DFT results

TASK on r2SCAN geometries gives ZnO (P63mc) with Bi on 2.78% of the Zn sites (1.2×10²¹ cm⁻³) (periodic array of neutral dopants, at the undoped r2SCAN lattice, no spin-orbit coupling) (remark: not checked against measurements) an average energy of the Bi p states in the conduction band above the VB edge of 4.52 eV, a bottom of the Bi p level in the conduction band (above the valence band edge) of 4.07 eV, a bismuth p band top in the conduction band above the valence band edge of 5.29 eV, a Bi p-level occupancy in the conduction band of 0.0 % and a share on Bi of the Bi p level in the conduction band of 33 %.